DFT results

With r²SCAN+U, we obtain for NiInO₃ in R3 a volume per atom of 10.6 A^3/atom.

With r2SCAN meta-GGA, we obtain for SrZr₂VN₅ in P2₁/c a volume per atom of 14.1 A^3/atom.

Calculations on Ba₂La₂NiAs₄ in Pmmn with r2SCAN meta-GGA yield a volume per atom of 30.4 A^3/atom.

Calculations on Pd₅Te₃ in P4̄3m with r²SCAN+rVV10 yield a volume per atom of 20.4 A^3/atom.